Simulation summary

Crystal & Symmetry & Method & Mean interatomic distance between aluminum and its 3 nearest neighbouring atoms [Å] \\
\hline
orthorhombic Al$_{2}$BN$_{3}$ & Amm2, No. 38 & r²SCAN+rVV10 & 1.801 \\
orthorhombic Mg$_{8}$Ru$_{4}$AlIn$_{3}$ & Imm2, No. 44 & r²SCAN & 2.546 \\